(V_N + 2F) defect near the interface of Si₃N₄ on the polar surfaces of GaN, Si₃N₄/GaN interface #1 (Ga-polar, (0001)), 1.2 Å on the amorphous Si₃N₄ side; HISS (remark: one site in one model; shallow levels aren't counted); sole stable charge state within the GaN band gap: 1 e